intermetallic CuPtAl12 (space group R-3); EAM (force field) (remark: without LO-TO splitting); ω_max(Γ) 316 1/cm
ordered GaSe0.5S0.5 (space group R3m), ordering with R3m symmetry, 50% of pairs unlike; PBEsol+D3(BJ) (remark: doubtful: it includes the strain energy of another functional's geometry); E_f -0.60 eV atom⁻¹
CuFeO2 (copper iron oxide) (space group C2/m), +2.4% equibiaxial strain in (001); MACE-MPA-0 (machine-learned potential) (remark: doubtful); energy difference ΔE with respect to the unstrained lattice 8.770 meV atom⁻¹; average of the two in-plane principal stresses (tension taken as positive) 4.597 GPa
BeHg2SSe2 (space group Cmc2_1); r2SCAN (remark: without LO-TO splitting); ω_max(Γ) 520 1/cm
AgC2N3 (space group Pnma), +1.2% equibiaxial strain in (100); r2SCAN; direction-averaged hole mass mh (harmonic mean) 1.236 m₀; energy difference ΔE with respect to the unstrained lattice -0.088 meV atom⁻¹; average of the two in-plane principal stresses (tension taken as positive) 0.251 GPa
ordered CuInTe1.5S0.5 (space group C2), +0.8% axial strain in the [001] direction; HSE06; unit-cell parameter a 13.55 Å; unit-cell parameter b 6.058 Å; unit-cell parameter c 6.122 Å; mass per unit volume 5.697 g cm⁻³; average nearest-neighbour interatomic distance 2.490 Å; smallest first-neighbour distance of indium 2.535 Å
WPtNi2Ge2 (tungsten platinum nickel germanide) (space group P4mm); HISS; mean atomic volume 13.3 Å³ per atom
C10H12Sb2O4 (space group P-1); r2SCAN+D3(BJ); E_f -0.20 eV atom⁻¹
ordered Fe2Si1.5Ge1.5 (space group C222); PET-OMat-S+D3(BJ) (machine-learned potential); E_f -0.32 eV atom⁻¹
intermetallic RuRh4Ni5 (space group P3m1); r2SCAN; mean density of states in a window of roughly ±0.2 eV centred on EF 1.337 states/eV per atom; spin polarization near the Fermi level -37.44 %; largest atomic spin magnetic moment 0.994 μB
intermetallic Co5NiCu4 (space group P3m1); r2SCAN; magnetic moment per atom 0.99 μB/atom
intermetallic Ti2Co5NiAl4 (space group I4/mmm); HISS (remark: doubtful: the cells may differ in a second way, such as a distortion that only some of them made, so their differences needn't come from the stated change); mean atomic volume 11.6 Å³ per atom